Computed values

crystal & system & method & remark & mean bond length ⟨Co–Cl⟩ [Å] & mean cobalt–oxygen distance for coordinated OH⁻ [Å] & average Co–OH₂ bond length [Å] & no. of H-bonds donated to outer H₂O & number of H-bonds accepted from outer-shell waters \\
\hline
[CoCl₂(OH)(H₂O)₃] species in an aqueous medium & octahedral, singlet & B3LYP-D4/C-PCM with 12 explicit outer waters & a species often fell apart among outer waters & 2.265 & 1.883 & 1.968 & 6 & 6 \\